{"compound": "LiH3Se2O6", "space_group": "Pc, #7", "experiment": "optical gap 4.9 eV (single crystal, 298 K, approximate value, optical absorption edge)", "method": "HSE06", "calculated maximum bandgap in the neighbourhood of the Fermi energy [eV]": 6.000, "calculated HOMO-LUMO gap [eV]": 6.000}
{"compound": "Pd3Sn4 intermetallic", "space_group": "C2/m, #12", "method": "SG4", "density of states N(E) averaged over approximately EF ± 0.4 eV [states/eV per atom]": 0.358}
{"compound": "alpha-lithium magnesium nitride", "space_group": "F-43m, #216", "system": "(110) face, 8.8 Å thick", "method": "LDA", "CBM depth below vacuum [eV]": 2.97}
{"compound": "ordered Sn0.25Si0.75", "space_group": "Imm2, #44", "system": "(010) face, H-capped slab of thickness 19.8 Å", "method": "LDA", "CBM depth below vacuum [eV]": 4.16}
{"compound": "silver telluride Ag2Te3", "space_group": "Immm, #71", "system": "(001) face, 9.9 Å thick", "method": "MS-B86bl", "remark": "doubtful", "vacuum work function [eV]": 4.83}
{"compound": "strontium calcium magnesium oxide SrCa4MgO6", "space_group": "C2/m, #12", "method": "vdW-DF-cx", "remark": "doubtful", "electron effective mass m* [mₑ]": 0.59}
{"compound": "ScPt5Zn4 intermetallic", "space_group": "P4/mmm, #123", "system": "(110) face, 4.1 Å thick", "method": "GGA-PBEsol", "vacuum work function [eV]": 4.60}
{"compound": "LaCoPO (lanthanum cobalt oxyphosphide)", "space_group": "P4/nmm, #129", "system": "(100) face, 5.8 Å thick", "method": "GGA-PBEsol", "γ_surf [J m-2]": 1.22}
{"compound": "AuCu5Sn6 intermetallic", "space_group": "P-31m, #162", "system": "(11-20) face, 10.8 Å thick", "method": "BLYP", "vacuum work function [eV]": 3.85}
{"compound": "strontium iridium silicide SrIr2Si2", "space_group": "I4/mmm, #139", "system": "(100) face, 16.4 Å thick", "method": "LDA", "density of states N(E) averaged over approximately EF ± 0.2 eV [states/eV per atom]": 0.461}
{"compound": "ordered TiIn0.5Ga0.5", "space_group": "P4/mmm, #123", "system": "neutral interstitial oxygen (O_i), 32 atoms/cell", "method": "r²SCAN", "maximum displacement of a host atom from its unrelaxed position [Å]": 0.309}
{"compound": "Al5Ga2P4As3", "space_group": "P1, #1", "system": "neutral vacancy on the aluminum sublattice (VAl) (site 5 of 5), 28-atom host supercell, chemical potentials taken from the elemental phases", "method": "PBEsol+D3(BJ)", "remark": "doubtful: it includes the strain energy of another functional's geometry", "defect formation enthalpy ΔHf [eV]": 5.02}
{"compound": "WPt5Cu4 intermetallic", "space_group": "P4/mmm, #123", "system": "(101) face, 10.9 Å thick", "method": "r²SCAN+SOC", "remark": "doubtful: it includes the strain energy of another functional's geometry", "γ_surf [J m-2]": 2.16}
{"compound": "LaScAu4In2 intermetallic", "space_group": "R-3m, #166", "system": "substitutional silver on the gold site (AgAu) (14-fold site), 1-in-16 replacement", "method": "HISS", "density of states N(E) averaged over approximately EF ± 0.4 eV [states/eV per atom]": 0.354}
{"compound": "Co4Pt2Cu intermetallic", "space_group": "R-3m, #166", "method": "r²SCAN", "net magnetization [μB/atom]": 1.15}
{"compound": "TiW3", "space_group": "R-3m", "system": "(0001) surface, 3.7 Å film", "method": "EAM (force field)", "γ_surf [J m-2]": 2.50}